According to r²SCAN+U, Co2Mn3O8 (Pmn21) has a density ρ of 5.18 g/cm3 and a signed distance to the hull of all other phases (positive above) of -9 meV/atom. In experiments on Co2Mn3O8 (Pmn21), the density is 5.13 g/cm³ (orthorhombic).

According to r²SCAN, anti-rutile Ti$_2$N has a net magnetization of 0.00 μ_B/atom.

At the r²SCAN level, calcite-type AlBO$_3$ (R$\bar{3}$c, rhombohedral) shows a rigidity modulus of 153 GPa and a modulus of elasticity of 375 GPa.

According to r²SCAN+rVV10, BaIn2Te4 (Cccm) has a ΔE$_f$ of -0.96 eV/atom.

According to r²SCAN, chalcopyrite-type ZnGeP$_2$ has a ΔE$_f$ of -0.29 eV/atom. In the lab, ZnGeP2 (I-42d) shows a formation enthalpy of -96.7 kJ/mol.

At the r²SCAN level, Fe$_4$Ni$_{15}$Si (P4/mmm, tetragonal) shows a rigidity modulus of 107 GPa and a modulus of elasticity of 275 GPa.

According to r²SCAN, TbMnGe (Pnma, orthorhombic) (remark: 4f moments left out) has a net magnetization of 0.00 μ_B/atom.

According to PBEsol+DMFT at 600 K with a fixed double counting, paramagnetic, GdNi$_2$Ga (Pmma, orthorhombic) has a DMFT gap in the paramagnetic phase of 0.0 eV, a DMFT mass renormalization of 1.21, a DMFT electronic specific heat coefficient per formula unit of 5.0 mJ/(mol K²), a largest DMFT instantaneous local moment m$_{inst}$ along the spin quantisation axis of 1.02 μ_B and a largest long-lived local moment of the paramagnet along a single axis from dynamical mean-field theory of 0.07 μ_B.

According to r²SCAN, ThRu2 (Fd-3m) has a compression modulus of 178 GPa.

According to r²SCAN, HfRh$_3$ (Pm$\bar{3}$m, cubic) has a net magnetization of 0.00 μ_B/atom.

At the r²SCAN level, MgCr$_2$B$_2$ (I4/mmm, tetragonal) (no spin) shows an average volume per atom of 10.3 Å3/atom.

At the the RPA on a reaction (on r²SCAN's orbitals) level, ZrCu$_2$P$_2$ (P$\bar{3}$m1, trigonal) shows an energy released on reaction with solid S (RPA) of 1.02 eV per S atom.